compound & symmetry & theory & result \\
\hline
Sr2Mg5Ga3 & #115 & r2SCAN meta-GGA & states at the Fermi level 0.41 per eV per atom \\
Lu5In3 & #193 & r2SCAN meta-GGA & width of hyperbolic range 0.00 eV; mean interband ε2 from 800 to 2500 nm 34 \\
Sn3As2Te6 & #166 & r2SCAN+rVV10 & electrons per atom (filled shells, As 4p) 3.0; band centre from the valence band top (filled shells, As 4p) -4.27 eV; electrons per atom (filled shells, Te 5s) 1.8; band centre from the valence band top (filled shells, Te 5s) -11.58 eV; electrons per atom (filled shells, Te 5p) 4.2; band centre from the valence band top (filled shells, Te 5p) -3.18 eV \\
AcTcO4F2 & P1 & r2SCAN shifted to the HSE06 gap & refractive index at long wavelengths 1.86; electronic permittivity 3.45; refractive index at 589 nm 1.91; birefringence at long wavelengths 0.047; birefringence at 589 nm 0.053; Abbe number 24 \\